First-principles data

We ran r2SCAN meta-GGA on Cl on the Cu site at the CSL interface between Al-terminated θ-CuAl2(001) and Ta-terminated TaN(0001) in the WC structure (solute on the most open Cu site, one per 1.08 nm², 3:15 cell match, 15° rotation, TaN strain 0.1% and -3.7%) (remark: not checked against measurements; an idealized interface, with no sites tried inside the TaN; the solute relaxes over 1 Å off that site) and found that its segregation energy from its most stable form, off the lattice sites beside an empty Cu site, in bulk CuAl2 (negative if bound) is -1.67 eV.